We ran r2SCAN+rVV10 on a surface Si atom (bonded to 3 Si, and to Cl of the adsorbate; 1.5 Å below the adsorbate-free surface's top heavy atom) beside reacted SiHCl3 (split into Cl2FHSi (with F from the slab, with no bond to the surface) and Cl (on Si)) on Si(100)-(2×1) with two F atoms per dimer, one at each end (areal coverage of 0.85 per square nanometer) (remark: other products may be lower) and found that its shortest bond length Si-Si is 2.35 Å, its longest bond length Si-Si is 2.41 Å and its bond length Si-Cl (to the adsorbate) is 2.05 Å.